DFT results

Calculations on a freestanding sheet of In6TeS2Se3 (space group Cm, #8) (layer number N = 1) with PET-OMAD-S+D3(BJ) (machine-learned potential) yield a formation energy per atom of -0.33 eV per atom.